Compound  Space group  System  Theory  Remark  Result
Ge<sub>8</sub>S<sub>5</sub>SeTe<sub>2</sub>  P2/m, #10  -  MACE-MPA-0 (machine-learned potential)  -  frequency of the lowest Γ-point optical mode (negative values denote imaginary frequencies) -105.9 cm⁻¹
CdPbHg<sub>4</sub>Se<sub>2</sub>Te<sub>4</sub>  C2, #5  -  HSE06  -  mean distance between the lead site and the 4 closest atoms 3.165 angstrom
Nb<sub>4</sub>V<sub>2</sub>Mo<sub>3</sub>  P-3m1, #164  under biaxial strain of +2% in the (0001) plane, other dimensions fixed  PBEsol  doubtful  strain energy per atom 16.89 meV atom⁻¹
Zn<sub>4</sub>InGaO<sub>7</sub>  P6<sub>3</sub>/mmc, #194  -  PBEsol  -  G<sub>VRH</sub> 49.89 GPa; polycrystalline Young's modulus (Hill) 135.3 GPa; elastic stiffness coefficient c<sub>11</sub> 227.6 GPa; elastic stiffness coefficient c<sub>12</sub> 132.1 GPa; elastic stiffness coefficient c<sub>13</sub> 110.0 GPa
La<sub>2</sub>NiLiGe<sub>4</sub>  Amm2, #38  constrained to the La<sub>2</sub>NiCuGe<sub>4</sub> lattice  PBEsol  -  calculated electronic band gap 0.0 eV
NiO  -  nanosheet, constrained to the SnO lattice  PBEsol  -  electron work function 5.0 eV
Zr<sub>3</sub>Rh<sub>2</sub>Ga<sub>4</sub>  P-6, #174  -  HSE06  -  calculated electronic band gap 0.0 eV
Cd<sub>7</sub>O<sub>3</sub>Te<sub>4</sub>  R3m, #160  -  mBEEF  -  density of states N(E) averaged over approximately E<sub>F</sub> ± 0.4 eV 0.134 states/eV per atom